First-principles data

r2SCAN+U gives Cr1 Ga1 O4 V1 (space group #74) a formation energy from the elements of -2.28 eV atom⁻¹.
r2SCANh predicts that Ca2 Cl1 P3 (space group #15) has a formation energy from the elements of -1.28 eV atom⁻¹.
r2SCAN+rVV10 gives As2 Ni1 Zr2 (space group #194) a formation energy from the elements of -1.16 eV atom⁻¹.
PBE gives Cr2 N3 V1 (space group #166) a formation energy from the elements of -0.63 eV atom⁻¹.
r2SCAN gives Mn1 Os1 Sc2 (space group #225) a formation energy from the elements of -0.33 eV atom⁻¹.
r2SCAN predicts that Li5 Mn3 P4 (space group #121) has a formation energy from the elements of -0.74 eV atom⁻¹.
r2SCAN0 gives magnesium fluorosilicate (space group #148) a formation energy from the elements of -3.73 eV atom⁻¹.
r2SCAN+U gives Fe3 Na5 O8 (space group #12) a formation energy from the elements of -1.64 eV atom⁻¹.